Calculated properties

tetragonal Sc3ZrCu4(110) [P4/mmm, #123], Sc3ZrCu4 termination above Sc3ZrCu4 / r2SCAN meta-GGA / average surface stress (fxx + fyy)/2 (positive in tension) 1.5 N/m
orthorhombic calcium tantalum oxynitride(110) [Pmc21, #26], O termination above Ta, O and Ca2ON / r2SCAN meta-GGA / average surface stress (fxx + fyy)/2 (positive in tension) 0.0 N/m
orthorhombic Y6Co2Ga(101) [Immm, #71], half a plane of Ga termination above YCo / r2SCAN meta-GGA / average surface stress (fxx + fyy)/2 (positive in tension) 0.5 N/m
inverse perovskite Sr3SnO(110), half a plane of Sr termination above SrSnO / r2SCAN+rVV10 / average surface stress (fxx + fyy)/2 (positive in tension) 0.4 N/m
monoclinic Ba2PdP3(001) [P21/c, #14], Ba termination above 2 P / r2SCAN+rVV10 / average surface stress (fxx + fyy)/2 (positive in tension) 0.8 N/m
tetragonal holmium nickel borocarbide(112) [I4/mmm, #139], B termination above HoNi2C / r2SCAN meta-GGA / average surface stress (fxx + fyy)/2 (positive in tension) 1.9 N/m
rhombohedral TeSe2(10-17) [R-3m, #166], Se termination above Te / r2SCAN+rVV10 / average surface stress (fxx + fyy)/2 (positive in tension) 0.2 N/m
t-sodium thiophosphate(100), S termination above S and Na3P / r2SCAN meta-GGA / average surface stress (fxx + fyy)/2 (positive in tension) 0.5 N/m
tetragonal Cu4Si(101) [I4/m, #87], Cu termination above Cu and Si / r2SCAN meta-GGA / average surface stress (fxx + fyy)/2 (positive in tension) 1.5 N/m
tetragonal AuBe12(110) [I4/mmm, #139], half a plane of Be termination above 2 Be and 2 Be / r2SCAN meta-GGA / average surface stress (fxx + fyy)/2 (positive in tension) 2.6 N/m
natisite-type Na2TiGeO5(101), half a plane of Na termination above 2 O / r2SCAN meta-GGA / average surface stress (fxx + fyy)/2 (positive in tension) 1.1 N/m
orthorhombic perovskite SRO(100), 2 O termination above Sr / r2SCAN meta-GGA / average surface stress (fxx + fyy)/2 (positive in tension) 0.1 N/m
monoclinic YScTe3(10-2) [P21/m, #11], Te termination above YTe, Sc and Te / r2SCAN+rVV10 / average surface stress (fxx + fyy)/2 (positive in tension) 0.4 N/m
orthorhombic SrAl2Te2Se2(010) [Cccm, #66], half a plane of Sr termination above Te / r2SCAN+rVV10 / average surface stress (fxx + fyy)/2 (positive in tension) 0.0 N/m
triclinic Cu2V6O15(2-10) [P-1, #2], Cu termination above V6O15 / r2SCAN meta-GGA / average surface stress (fxx + fyy)/2 (positive in tension) 1.5 N/m
Pd3B [P6322], (10-11) surface, ending in half a plane of Pd over Pd and Pd / r2SCAN meta-GGA / average surface stress (fxx + fyy)/2 (positive in tension) 1.4 N/m